Calculated properties

(21-32)-oriented Al3CZr5 surface (P6_3/mcm) / DFT (r2SCAN) / E_surf: 1.94 J/m2
MgPtGa4 (Cmcm) / the Boltzmann equation for a metal (r2SCAN, scaled by Ziman's formula, with PBEsol's spin-orbit correction) / ρ_ph(77 K) from Ziman's resistivity formula: 7.35 micro-ohm cm
scheelite thulium vanadate / DFT (r2SCAN) / shear elastic modulus: 69 GPa / Young's modulus E: 181 GPa
Mg30MnO32V (P4/mmm) / r2SCAN+U / B_0: 167 GPa
BiCuP2S6 (R-3) / r2SCAN+rVV10 / cell volume per atom: 22.2 Å³/atom
Ba3SrNb2O9 (P63/m) / Boltzmann equation in r2SCAN / r2SCAN Boltzmann-equation mean phonon linewidth relative to frequency at 300 K: 9.62 %
CdCoO7P2 (C2) / Boltzmann equation in the hybrid HSE06 (remark: without scattering by spins) / anisotropy factor κ_lat(max)/κ_lat(min) at T = 300 K from the BTE with the HSE06 hybrid functional: 1.16 / κ_L along the lowest-κ direction at 300 K (HSE06, BTE): 1.67 W m⁻¹ K⁻¹ / κ_l,avg (HSE06, T = 300 K): 1.78 W m⁻¹ K⁻¹
orthorhombic CoMnSi / DFT-PBEsol / mean spin polarization of the phonon-limited electrical conductivity: 72 % / maximum current spin polarization in any direction (electron–phonon scattering only): 84 % / absolute value of the average spin polarisation of the phonon-limited current: 72 % / phonon-limited electrical resistivity at 300 K in the lowest-resistivity direction: 45.88 micro-ohm cm
CaNb2O4 (Pbcm) / hybrid DFT (HSE06) / calculated minimum direct band gap: 2.36 eV / calculated E_gap with SO coupling: 2.08 eV
GeLiPt (Pnma) / r2SCAN+rVV10 / net magnetic moment μ: 0.00 μ_B/atom
Sr3Ge2P4 (P21/c) / strained cells' stresses (r2SCAN+rVV10) / AMSET input longitudinal modulus: 105 GPa
Y2PdGe (P21/m) / DFT (r2SCAN) / cell volume per atom: 23.0 Å³/atom
2H-copper aluminum oxide (P6_3/mmc) / hybrid DFT (HSE06) / calculated electronic band gap: 3.50 eV
Cs2WO4 (Pnma) / DFT (r2SCAN) / ε_∞ (r2SCAN): 2.73
N4YZr4 (C2/m) / isotropic Eliashberg theory in PBEsol / isotropic Eliashberg T_c: 2.8 K
dolomite-type B2O6SnSr / DFT (r2SCAN) / calculated E_P at the smallest direct gap: 2.76 eV